Simulation summary

- rhombohedral Ti3InO6 (R3): revPBE (remark: doubtful: it includes the strain energy of another functional's geometry) mixing energy relative to In2O3 and Ti2O3 in the R-3c structure 77.68 meV/atom
- rhombohedral TiInO3 (R3c): GGA-PBEsol (remark: doubtful: the cell and its end members may not have kept one structure) mixing energy relative to In2O3 and Ti2O3 in the R-3c structure 84.36 meV/atom